Calculated properties

| formula | symmetry | system | theory | lowest ω_opt(Γ) (< 0 if imaginary) [cm-1] |
|---|---|---|---|---|
| Y6Zn3AlGa2 | Immm | +1.2% uniaxial strain along [001] | GGA-PBEsol | 54.67 |